## hafnium titanium bismuth antimonide (Hf2Ti4BiSb) in P-1
rMS-RPBEl results
density of states within about 0.4 eV of the Fermi level: 0.783 states/eV per atom

## Ti2TaSb in P42/mmc, Hf substituting for Ta, 1 in 8
DFT (PBEsol) results
density of states within about 0.4 eV of the Fermi level: 1.283 states/eV per atom